Calculated properties

At the PBEsol level, cubic TiInCs$_2$H$_6$ [Fm$\bar{3}$m] shows a mass density of 4.205 g/cc, a mean nearest-neighbour distance of 2.211 angstrom, a cell length a of 8.821 angstrom and a mean distance d$_{avg}$ of the 6 nearest atoms from the Ti site of 1.906 angstrom. According to PBE, trigonal CrMo$_2$WN$_4$ [P3m1] (under biaxial strain of -1% in the (0001) plane) (remark: doubtful) has an average DOS within approximately ±0.2 eV of the Fermi level of 0.480 states/eV per atom, an energy relative to the unstrained structure of 4.619 meV/atom and a mean biaxial stress (tension positive) of -7.377 GPa.